* NaDySe2 (R-3m), native Na interstitial (Na_i), at the allowed chemical potentials that minimize its formation energy: r²SCAN+rVV10 with HSE06 band edges formation energy with the Fermi level at midgap 0.12 eV
* BiCdS2Br (C2/m), In on Cd's site, site 2a at 0 0 0, in the growth that favours it most: r²SCAN with HSE06 band edges formation energy with the Fermi level at midgap -0.27 eV